DFT results

| Crystal | Symmetry | Case | Method | Density of electronic states g(E) within roughly 0.4 eV on either side of the Fermi level [states/eV per atom] |
|---|---|---|---|---|
| Ta2Se | P4/nmm, No. 129 | - | optB88-vdW | 0.551 |
| In4NAs2Sb | Pmm2, No. 25 | C_As (site 1 of 2), 25% C doping | r2SCAN | 0.178 |
| dhcp Al | - | - | WC | 0.412 |
| FeS | P4/nmm | - | LDA (VWN) | 0.598 |
| PdSe | P-3m1, No. 164 | Au_Pd, sublattice concentration 1/18 | r²SCAN+rVV10 | 0.519 |
| Ag3Bi | Pm-3m, No. 221 | Pb_Bi, sublattice concentration 1/8 | LDA | 0.295 |
| HfTiSi4 | F222, No. 22 | neutral O_i, 36 atoms per supercell | r2SCAN | 0.301 |
| PdNiSi | Cm, No. 8 | Ge_Si (next to 4 Ni and 5 Pd), sublattice concentration 1/9 | r2SCAN | 0.259 |